| Formula | Symmetry | Case | Theory | Remark | Result |
|---|---|---|---|---|---|
| bilayer of α-In2Se3-type Al2Se3 (fourfold side down) on α-In2Se3-type Al2Se3 (fourfold side up) sliding from AcBbA BaAcB to AcBbA CbBaC stacking | - | stacking listed bottom to top, anions in uppercase | rev-vdW-DF2 | not checked against measurements; sensitive to the choice of valence shells; a change to the β form may be easier than sliding | sliding barrier (out of AcBbA CbBaC stacking) 16.16 meV per unit cell; sliding barrier per area (out of AcBbA CbBaC stacking) 1.316 meV/Å²; sliding barrier (out of AcBbA BaAcB stacking) 12.13 meV per unit cell |
| a 6-layer stack of BN in Ab Bc Ab Ca Ab Bc stacking | - | sites lettered from the bottom, anions in capitals | optB86b-vdW | not checked against measurements | V_2 − V_1 (mean electrostatic potential at each layer's atoms, layers numbered from the bottom) 156.9 mV; V_3 − V_2 (mean electrostatic potential at each layer's atoms, layers numbered from the bottom) -138.6 mV; V_4 − V_3 (mean electrostatic potential at each layer's atoms, layers numbered from the bottom) -140.9 mV; V_5 − V_4 (mean electrostatic potential at each layer's atoms, layers numbered from the bottom) 139.5 mV; V_6 − V_5 (mean electrostatic potential at each layer's atoms, layers numbered from the bottom) 117.8 mV |
| adsorbate-free GaAs(110) | - | reaction Te(C2H5)2(g) → TeC2H5* + C2H5* (dissociative adsorption; TeC2H5 goes to the Ga atom and C2H5 to the As atom) at two bonded surface atoms (bare Ga and bare As), 1.35 nm² slab cell | rev-vdW-DF2//r2SCAN+rVV10 | not checked against measurements | adsorption energy prior to reaction, negative for binding -1.23 eV; E_rxn (product vs. separated reactants) -1.35 eV |
| Ag(111) (clean surface) | - | ordered monolayer of the phosphonic acid C11H25O4P (R-PO(OH)2 → RPO3H* + ½ H2, R = 11-hydroxyundecyl), molecular coverage 3.97 nm⁻², 2 per periodic cell | optB88-vdW on rev-vdW-DF2 geometries | not checked against measurements | ΔE_rxn per molecule (vs uncoated surface + gas, negative if favourable) -2.57 eV |
| Zn at the Σ5 [001] symmetric tilt grain boundary with (310) boundary plane in fcc Al | - | occupying Al lattice sites, 0.99 solutes per nm² | PBEsol + Landauer transport | the same calculation in r2SCAN missed its lab check on pure metals' clean boundaries; may not be converged | increase in resistance-area product over the clean boundary 0.009 fΩ m²; resistance–area product (RA) 0.327 fΩ m²; mean electron reflectance 33.1 %; Landauer conductance per unit cross-sectional area 1.014 ×10¹⁵ S/m² |
| HfO2 | Pca21 | Ta on Hf's site next to interstitial H, charge -1, spin 1/2, about C1 symmetry, nucleus: Hf with 7 O at 2.04 to 2.25 Å, 3.4 Å from the atom with the most spin | r2SCAN on HSE06 geometries | hardly checked against measurements for such a metal; the electron may be partly the host's own; the isotropic part lacks core polarization | ¹⁷⁷Hf isotropic hyperfine parameter a_iso 19.4 MHz; ¹⁷⁷Hf dipolar HFC A_dip (A∥ = A_iso + 2A_dip) -0.57 MHz |
| bare monoclinic ZrO2(-111) | - | reaction SiH3(NiPr2) → SiH3* + NiPr2* (dissociative adsorption), 1.33 nm² cell | r2SCAN+rVV10 | - | TS bond length of the new Si-O bond 1.65 Å; TS bond length of the new N-Zr bond 2.25 Å; TS bond length of the scissile Si-N bond 2.65 Å |
| pristine TiN (100) facet | - | Cl atom (in CH3Cl2Si; bonded to Si, and to Ti of the surface; one of 2 alike) of reacted SiMeCl3 (split into CH3Cl2Si (on Ti) and Cl (on Ti)), adsorbed at a surface density of 0.86 × 10¹⁴ per cm² | PBEsol ΔSCF on r2SCAN+rVV10 geometries | its lab check passed, but had no case like this; other products may be lower | Cl 2p3/2 core-level binding energy (CLBE, Fermi-level reference, aligned to one measured peak) 199.70 eV |
| NbAs | I41md | free-standing (112) slab, 0.68 nm thick,, asymmetric slab of 6 atomic layers, ordered O adlayer of 3.2 atoms/nm² on the Nb-terminated top surface, T = 300 K, transport along [1-10] | PBEsol on rescaled r2SCAN geometries | not checked against measurements; functionals differ widely on its moments | ballistic conductance per width G/W at -0.2 eV relative to the Fermi level 1.09 G₀/nm; ballistic conductance per width G/W at -0.1 eV relative to the Fermi level 1.54 G₀/nm; ballistic conductance per width G/W at +0.1 eV relative to the Fermi level 2.18 G₀/nm; ballistic conductance per width G/W at +0.2 eV relative to the Fermi level 2.46 G₀/nm |
| oxygen vacancy (V_O) close to the interface between amorphous La2O3 and amorphous HfO2 | - | 3-coordinated site (all Hf) in a-HfO2, 3.2 Å away from interface 2, EF at the top of the a-La2O3 valence band, μ set by molecular O2 | r2SCAN | one site in one model; not converged with the cell's size; a lower structure may be missing; not checked against measurements | E_form(q = +2) 0.96 eV |
| amorphous 1:1:2 indium-gallium-zinc oxide | - | Zn atom (bonded to 5 O; 3.22 Å from the defect) at an O vacancy holding one H (charge +1; as H on metal; the missing O was bonded to 2 Ga and 1 Zn; nearest metals Ga at 1.8 Å, Zn at 2.2 Å, Ga at 2.9 Å, Zn at 3.1 Å and Zn at 3.2 Å) | LAK on r2SCAN geometries | such values missed their lab check; a learned potential made the glass; includes a lasting rearrangement of the glass | ⁶⁷Zn quadrupole coupling constant (C_Q) -28.0 MHz |
| RuSi | Pm-3m | in biaxial tension in (111), equal strains in the plane, free along its normal | PBEsol | not checked against measurements; in r2SCAN an instability sets in before the peak | ideal biaxial strength (first maximum of the true stress) 38.2 GPa; nominal equibiaxial strain at the stress maximum 20 % |
| In-Ga-O in the amorphous phase (In:Ga at. ratio 2:1) | - | O atom (bonded to 3 In and 1 Ga; 3.56 Å from the defect) at two interstitial H from a split H2 (charge 0; as one H on metal and a hydroxyl; the metals nearest to either H are In at 1.8 Å, Ga at 2.6 Å, In at 2.7 Å, In at 2.7 Å and In at 2.8 Å) | r2SCAN | such values missed their lab check; a learned potential made the glass; the sign means little, as η is near 1 | ¹⁷O quadrupole coupling constant (C_Q) 1.49 MHz; asymmetry parameter of the nuclear quadrupole interaction 0.98 |
| β-Ga2O3 | - | Os replacing Ga (Os_{Ga}), charge +1, spin 1, on the Ga site with 6 O at a mean 2.00 Å, about Cs symmetry, nucleus: Ga with 4 O at 1.82 to 1.88 Å, 3.38 Å from the atom with the most spin, mean of 2 alike | r2SCAN on HSE06 geometries | - | spin-up minus spin-down electron count in the atom's Voronoi cell 0.006 electrons |
| single Cs adatom on free-standing graphene containing a reconstructed V2(555-777) divacancy | - | - | RPBE on r2SCAN+rVV10 geometries | the same calculation in r2SCAN+rVV10 missed its lab check | binding strength at the deepest site, measured from the isolated atom (positive if bound) 2.17 eV; transition-state energy for penetration relative to the free atom 11.94 eV; energy of the lowest-energy site referenced to the adatom on the pristine sheet -1.07 eV; ETS for penetration vs. adatom on the pristine sheet 13.04 eV |
| tetragonal α-cristobalite SiO2(101) with a surface OCH3 coverage of 4.9 per nm² | - | one impact of a neutral 50 eV Ar atom, normal incidence, trajectory passing 2.00 Å from a H atom 1.9 Å above the top and 1.51 Å from a H atom 0.6 Å above the top, slab at 0 K, depth measured down from the host's highest atom, negative above it | r2SCAN molecular dynamics | one trajectory, not a mean | total kinetic energy of the slab atoms after 0.8 fs 0.00 eV; total kinetic energy of the slab atoms after 5 fs 0.00 eV; total kinetic energy of the slab atoms after 9.2 fs 0.01 eV; total kinetic energy of the slab atoms after 13.4 fs 0.06 eV; total kinetic energy of the slab atoms after 17.6 fs 0.26 eV; total kinetic energy of the slab atoms after 21.9 fs 0.65 eV |
| diamond-cubic Ge | Fd-3m | C on Ge's site next to a vacancy of Ge, at the measured lattice, charge -3, spin 1/2, about Cs symmetry, nucleus: Ge with 4 Ge at 2.45 Å, 6.43 Å from the atom with the most spin, mean of 3 alike | r2SCAN on HSE06 geometries | the isotropic part lacks core polarization | ⁷³Ge Fermi contact hyperfine interaction -2.05 MHz; b(⁷³Ge) (hyperfine tensor with A∥ = a + 2b) -0.63 MHz |
| ligand redistribution SnH2(CH3)2(g) + BH3(g) → SnH3(CH3)(g) + BH2CH3(g) | - | - | ωB97X-D3(BJ) | - | interatomic distance R(Sn-H) of the newly created bond in the first product 1.71 Å; Mayer bond order of the new Sn-H bond in the first product 0.95; partial atomic charge (Hirshfeld) on Sn in product 1 0.39 e; interatomic distance R(B-C) of the newly created bond in the second product 1.56 Å; Mayer bond order of the second product's new boron–carbon bond 1.16; B Hirshfeld charge (product 2) 0.18 e |
| interstitial O atom near the interface of HfO2 with GaN(0001) | - | 0.3 Å into the GaN from interface 1, the Ga face, (0001), of GaN against HfO2, bonded to 1 Ga + 1 N at charge 0, bonded to 1 Ga + 2 Hf at charge -2 | TASK | one site in one model; a metastable level in HSE06; the defect moves or rebonds away from this site; its depth differs with its charge; the same calculation in HSE06 missed its lab check | trap energy ET − EV for the 0/-1 transition, with respect to the GaN valence band 1.15 eV; trap energy ET − EV for the -1/-2 transition, with respect to the GaN valence band 0.03 eV |
| Co(N,N,N',N'-tetramethylethylenediamine)Cl2* + Zn* → Co(N,N,N',N'-tetramethylethylenediamine)Cl* + ZnCl* on Co(0001) | - | tmeda: tetramethylethylenediamine | RPBE//rev-vdW-DF2 | this method puts whole depositions too far uphill; a bond is so stretched that an adsorbate may be little more than its pieces; a pose with a barely broken bond is lower | ΔE of reaction with adsorbates at infinite separation -0.19 eV |
| protonolysis reaction MoO(OH)3Cl(g) + H2O(g) → MoO(OH)4(g) + HCl(g) | - | - | PBE0-D3(BJ)//ωB97X-D3(BJ) | the same calculation in ωB97M-V missed its lab check on activation energies; the saddle lies below the separated products | Δ‡H at 298 K (singlet PES, referenced to separated reactants) 1.5 kJ/mol |
| ordered Mg0.75Cd0.25Te | P-43m | F replacing Te (F_{Te}), atomically ordered alloy | DD-RSH-CAM | this method missed its lab check | highest stable defect charge state 1 e; lowest thermodynamically stable charge state -1 e |
| otherwise clean GaN(10-10) | - | reaction Cl* + H* → HCl(g) (recombinative desorption) at two top atoms that face each other across a trough (Ga-Cl and N-H), 1.32 nm² cell | r2SCAN+rVV10 | - | ZPE(separated products) − ZPE(initial state) -0.16 eV |
| polar Pca2₁ phase of ZrO2 with 3.12 cat.% Al and Cl on 1.56% of anion sites | - | zero pressure, one Zr31AlO63Cl SQS | r2SCAN+rVV10 | - | volume/cation 34.11 Å³; mean anion polar displacement (fluorite reference) 0.264 Å |